Calculations on P42/nmc tetragonal HfO<sub>2</sub>, Lu on 6.25% of cation sites, compensating O vacancies on 1.56% of O sites (clamped to the polar phase's (111) plane at 0% biaxial strain, in its own lowest orientation, one quasi-random Hf30Lu2O63 cell) with r2SCAN+rVV10 yield an effective coordination number of Lu of 7.4, a mean bond length of Lu of 2.279 Å, an effective coordination number of Hf of 6.6, a mean bond length of Hf of 2.132 Å, an effective coordination number of O of 3.4 and a mean bond length of O of 2.139 Å.